cubic Ba2IrPtZn6 (Fm-3m); DFT (r2SCAN); Ba 5d partial density of states at the Fermi level per eV per Ba atom 0.41; Ir 5d partial density of states at the Fermi level per eV per Ir atom 0.10; Pt 5d partial density of states at the Fermi level per eV per Pt atom 0.079; Zn 3d partial density of states at the Fermi level per eV per Zn atom 0.005
orthorhombic Y6Ni2Te (Immm); DFT (r2SCAN); Bader partial charge averaged over Y sites 1.05 e; Bader partial charge averaged over Ni sites -2.24 e; Bader partial charge averaged over Te sites -1.86 e